Compound & Case & Functional & Remark & Result \\
\hline
hydroxylated hexagonal La₂O₃(0001) (10.0 OH/nm²) & Cl atom (bonded to 3 La of the surface; accepting an H bond from O) of reacted SiHCl3 (split into Cl2HSi (on O) and Cl (on La)), surface coverage 0.83 nm⁻² & r2SCAN on r2SCAN+rVV10 geometries & one of several forms of this termination; the surface is metastable, as it has a lower form; other products may be lower & atoms-in-molecules (AIM) charge on Cl in the ground state -0.78 e \\
clean monoclinic HfO₂(-111) slab & Cl atom (in C2H6ClSi; bonded to Si, and to Hf of the surface) of reacted SiMe2Cl2 (split into C2H6ClSi (on Hf and O) and Cl (on Hf)), surface coverage 0.76 nm⁻² & r2SCAN on r2SCAN+rVV10 geometries & other products may be lower & atoms-in-molecules (AIM) charge on Cl in the ground state -0.76 e; q_Bader(Cl) with the core hole (hole charge included) 0.00 e; adsorbate's uptake of Bader electrons in response to core ionisation (overstates the charge transfer) 0.16 \\